DD-PBE0 on HSE06 geometries predicts that the O vacancy (V_O) in rutile GeO2 (net charge +1, spin state S = 1/2, defect symmetry ~C2v) (remark: this charge is never the stable one) has a total germanium spin population of 0.55 electrons and a total oxygen spin population of 0.45 electrons.
HSE06 gives the Zn–Ge complex (Zn_Si–Ge_Si) in Si (spin-1/2 center with charge -1, near-Cs symmetry) (remark: sensitive to the k-mesh) a total germanium spin population of 0.32 electrons, a total silicon spin population of 0.56 electrons and a total zinc spin population of 0.12 electrons.
HSE06 gives Ge on the Si site (Ge_Si) in β-Si3N4 (spin-1/2 center with charge -1, near-Cs symmetry) (remark: this charge is never the stable one) a total germanium spin population of 0.34 electrons, a total nitrogen spin population of 0.49 electrons and a total silicon spin population of 0.16 electrons.
DD-PBE0 on HSE06 geometries gives a vacancy of Ge next to a vacancy of Si in zinc-blende SiGe (F-43m) (an ordered alloy, charge -2, spin 1, about Cs symmetry) a total germanium spin population of 1.20 electrons and a total silicon spin population of 0.80 electrons.